crystal & space group & functional & remark & excess enthalpy over a mechanical mixture of Pmmm Ba4Se3Te and Pmmm Sr4Se3Te [meV atom⁻¹] \\
\hline
Ba2Se3Sr2Te & #47 & HSE06 & doubtful: it includes the strain energy of another functional's geometry & 32.85 \\